DFT results

the reaction SiH3CH3* → CH3* + SiH3* on the Ni/Si termination of NiSi(111) precovered by iPr-amd at 1.3 per nm² (1.54 nm² cell, iPr-amd: N,N'-diisopropylacetamidinate) was studied in harmonic transition-state theory on RPBE//rev-vdW-DF2 (remark: only an estimate, as no saddle converged), where its log10(k_rev/s⁻¹) at 300 °C, per site at unit coverages equals -8.2 and its log10 γ (reaction probability per gas-phase collision with the surface, no blocking by the layer, 300 °C) equals -21.5.